First-principles data

When Fe_Si at the C-core Lomer edge dislocation in carborundum (space group F-43m) (Burgers vector 1/2⟨110⟩, line along ⟨110⟩, glide plane (001), core structure: 5/7 ring, one defect per 12.3 Å of line) is calculated with dielectric-dependent r2SCAN hybrid on r2SCAN geometries (remark: the same calculation in r2SCAN missed its lab check in Si; the crystal between the cell's cores is strongly sheared), the defect–dislocation binding energy for q = -1, positive for attraction is 1.55 eV.